{"formula": "Al on Ga's site with added H near the interface of amorphous Al2O3 on β-Ga2O3(-201)", "case": "0.5 Å into the β-Ga2O3 from interface 1", "xc": "DFT-HSE06", "remark": "one site in one model; shallow levels aren't counted", "stable charge across the gap of β-Ga2O3 [e]": 1}